Calculated properties

According to r²SCAN+U shifted to the HSE06 gap, MnGaAlO4 [Cmcm] has an onset of direct absorption at 1 per μm of 3.90 eV, a computed onset above band gap of 1.08 eV, an onset of direct absorption at 10 per μm of 5.31 eV, a direct absorption at 589 nm of 0.00 per μm and an efficiency of an ideal solar cell 0.5 μm thick by direct absorption of 0.8 %.

According to r²SCAN shifted to the HSE06 gap, La₂SnF₈ [C2/m, No. 12] has an onset of direct absorption at 1 per μm of 5.81 eV, a computed onset above band gap of 0.21 eV, an onset of direct absorption at 10 per μm of 5.83 eV, a direct absorption at 589 nm of 0.00 per μm and an efficiency of an ideal solar cell 0.5 μm thick by direct absorption of 0.0 %.

According to r²SCAN+U+rVV10 shifted to the HSE06 gap, AgMnBr₃ [C2/m, No. 12] has an onset of direct absorption at 1 per μm of 3.95 eV, a computed onset above band gap of 0.48 eV, an onset of direct absorption at 10 per μm of 4.68 eV, a direct absorption at 589 nm of 0.00 per μm and an efficiency of an ideal solar cell 0.5 μm thick by direct absorption of 0.2 %.

At the r²SCAN shifted to the HSE06 gap level, Gd2Ge2O7 [P1] shows an onset of direct absorption at 1 per μm of 5.62 eV, a computed onset above band gap of 0.41 eV, an onset of direct absorption at 10 per μm of 6.20 eV, a direct absorption at 589 nm of 0.00 per μm and an efficiency of an ideal solar cell 0.5 μm thick by direct absorption of 0.0 %.

At the r²SCAN shifted to the HSE06 gap level, Np₂O(PO₄)₂ [Cmce, No. 64] shows an onset of direct absorption at 1 per μm of 3.43 eV, a computed onset above band gap of 0.04 eV, an onset of direct absorption at 10 per μm of 3.99 eV, a direct absorption at 589 nm of 0.00 per μm and an efficiency of an ideal solar cell 0.5 μm thick by direct absorption of 1.5 %.

According to r²SCAN shifted to the HSE06 gap, RbKSnO₃ [C2/c, No. 15] has an onset of direct absorption at 1 per μm of 4.02 eV, a computed onset above band gap of 0.18 eV, an onset of direct absorption at 10 per μm of 4.92 eV, a direct absorption at 589 nm of 0.00 per μm and an efficiency of an ideal solar cell 0.5 μm thick by direct absorption of 0.1 %.

At the r²SCAN+rVV10 shifted to the HSE06 gap level, Rb₂CdBr₄ [P2₁/m, No. 11] shows an onset of direct absorption at 1 per μm of 4.44 eV, a computed onset above band gap of 0.07 eV, an onset of direct absorption at 10 per μm of 5.15 eV, a direct absorption at 589 nm of 0.00 per μm and an efficiency of an ideal solar cell 0.5 μm thick by direct absorption of 0.0 %.

At the r²SCAN+U+rVV10 shifted to the HSE06 gap level, CsMn₂PuBr₈ [R3̄, No. 148] shows an onset of direct absorption at 1 per μm of 3.88 eV, a computed onset above band gap of 0.75 eV, an onset of direct absorption at 10 per μm of 5.57 eV, a direct absorption at 589 nm of 0.00 per μm and an efficiency of an ideal solar cell 0.5 μm thick by direct absorption of 0.3 %.

According to r²SCAN shifted to the HSE06 gap, Rb6CuSi2O8 [P-1] has an onset of direct absorption at 1 per μm of 3.77 eV, a computed onset above band gap of 0.01 eV, an onset of direct absorption at 10 per μm of 5.38 eV, a direct absorption at 589 nm of 0.00 per μm and an efficiency of an ideal solar cell 0.5 μm thick by direct absorption of 0.1 %.

At the r²SCAN+U+rVV10 shifted to the HSE06 gap level, Na₃VBr₆ [C2, No. 5] shows an onset of direct absorption at 1 per μm of 2.87 eV, a computed onset above band gap of 0.16 eV, an onset of direct absorption at 10 per μm of 4.63 eV, a direct absorption at 589 nm of 0.00 per μm and an efficiency of an ideal solar cell 0.5 μm thick by direct absorption of 5.6 %.

At the r²SCAN shifted to the HSE06 gap level, Cs2Al2Sb2O7 [P-3m1] shows an onset of direct absorption at 1 per μm of 4.82 eV, a computed onset above band gap of 0.10 eV, an onset of direct absorption at 10 per μm of 4.92 eV, a direct absorption at 589 nm of 0.00 per μm and an efficiency of an ideal solar cell 0.5 μm thick by direct absorption of 0.0 %.

According to r²SCAN+rVV10 shifted to the HSE06 gap, KUBr6 [Cc] has an onset of direct absorption at 1 per μm of 3.49 eV, a computed onset above band gap of 0.58 eV, an onset of direct absorption at 10 per μm of 3.62 eV, a direct absorption at 589 nm of 0.00 per μm and an efficiency of an ideal solar cell 0.5 μm thick by direct absorption of 1.4 %.

According to r²SCAN shifted to the HSE06 gap, LiRaYS₃ [Cmcm, No. 63] has an onset of direct absorption at 1 per μm of 3.38 eV, a computed onset above band gap of 0.51 eV, an onset of direct absorption at 10 per μm of 4.26 eV, a direct absorption at 589 nm of 0.00 per μm and an efficiency of an ideal solar cell 0.5 μm thick by direct absorption of 1.7 %.

According to r²SCAN shifted to the HSE06 gap, Hg(HF2)2 [Fddd] has an onset of direct absorption at 1 per μm of 5.54 eV, a computed onset above band gap of 0.78 eV, an onset of direct absorption at 10 per μm of 6.22 eV, a direct absorption at 589 nm of 0.00 per μm and an efficiency of an ideal solar cell 0.5 μm thick by direct absorption of 0.0 %.

According to r²SCAN+rVV10 shifted to the HSE06 gap, C₁₄H₂₄N₆O₁₂S₂Zn [P1̄, No. 2] has an onset of direct absorption at 1 per μm of 3.22 eV, a computed onset above band gap of 0.10 eV, an onset of direct absorption at 10 per μm of 3.26 eV, a direct absorption at 589 nm of 0.00 per μm and an efficiency of an ideal solar cell 0.5 μm thick by direct absorption of 1.9 %.

According to r²SCAN shifted to the HSE06 gap, Na₄In₃AlS₈ [R3̄m, No. 166] has an onset of direct absorption at 1 per μm of 3.44 eV, a computed onset above band gap of 0.70 eV, an onset of direct absorption at 10 per μm of 4.20 eV, a direct absorption at 589 nm of 0.00 per μm and an efficiency of an ideal solar cell 0.5 μm thick by direct absorption of 1.6 %.

According to r²SCAN shifted to the HSE06 gap, Tl₂BiF₅ [Immm, No. 71] has an onset of direct absorption at 1 per μm of 4.74 eV, a computed onset above band gap of 0.06 eV, an onset of direct absorption at 10 per μm of 4.80 eV, a direct absorption at 589 nm of 0.00 per μm and an efficiency of an ideal solar cell 0.5 μm thick by direct absorption of 0.0 %.

According to r²SCAN+rVV10 shifted to the HSE06 gap, C₆H₈MnO₄S₂ [P2₁2₁2, No. 18] has an onset of direct absorption at 1 per μm of 5.08 eV, a computed onset above band gap of 0.20 eV, an onset of direct absorption at 10 per μm of 6.51 eV, a direct absorption at 589 nm of 0.00 per μm and an efficiency of an ideal solar cell 0.5 μm thick by direct absorption of 0.0 %.

According to r²SCAN shifted to the HSE06 gap, SrCeO3 [Pnma] has an onset of direct absorption at 1 per μm of 4.43 eV, a computed onset above band gap of 0.21 eV, an onset of direct absorption at 10 per μm of 4.62 eV, a direct absorption at 589 nm of 0.00 per μm and an efficiency of an ideal solar cell 0.5 μm thick by direct absorption of 0.0 %.

According to r²SCAN shifted to the HSE06 gap, TlErCr₂O₈ [P3̄m1, No. 164] (remark: 4f levels left out) has an onset of direct absorption at 1 per μm of 4.10 eV, a computed onset above band gap of 0.25 eV, an onset of direct absorption at 10 per μm of 4.18 eV, a direct absorption at 589 nm of 0.00 per μm and an efficiency of an ideal solar cell 0.5 μm thick by direct absorption of 0.0 %.

At the r²SCAN shifted to the HSE06 gap level, LiMgRhF₆ [P4₂nm, No. 102] shows an onset of direct absorption at 1 per μm of 4.71 eV, a computed onset above band gap of 0.18 eV, an onset of direct absorption at 10 per μm of 7.73 eV, a direct absorption at 589 nm of 0.00 per μm and an efficiency of an ideal solar cell 0.5 μm thick by direct absorption of 0.0 %.

At the r²SCAN shifted to the HSE06 gap level, Cs2La2Ti3O10 [Fmm2] shows an onset of direct absorption at 1 per μm of 4.12 eV, a computed onset above band gap of 0.58 eV, an onset of direct absorption at 10 per μm of 4.78 eV, a direct absorption at 589 nm of 0.00 per μm and an efficiency of an ideal solar cell 0.5 μm thick by direct absorption of 0.1 %.

According to r²SCAN+rVV10 shifted to the HSE06 gap, rhombohedral C₃H₉In has an onset of direct absorption at 1 per μm of 5.17 eV, a computed onset above band gap of 0.16 eV, an onset of direct absorption at 10 per μm of 5.38 eV, a direct absorption at 589 nm of 0.00 per μm and an efficiency of an ideal solar cell 0.5 μm thick by direct absorption of 0.0 %.

At the r²SCAN+rVV10 shifted to the HSE06 gap level, K₃NdSm₂S₆ [C2/m, No. 12] (remark: 4f levels left out) shows an onset of direct absorption at 1 per μm of 3.66 eV, a computed onset above band gap of 0.53 eV, an onset of direct absorption at 10 per μm of 3.77 eV, a direct absorption at 589 nm of 0.00 per μm and an efficiency of an ideal solar cell 0.5 μm thick by direct absorption of 0.6 %.